## Ag2Au4Ga3 (space group Cmce, no. 64)
r2SCAN meta-GGA results
colour CIELAB (L*): 88
colour CIELAB (a*): 1
colour CIELAB (b*): 6
colour CIELAB (C*): 6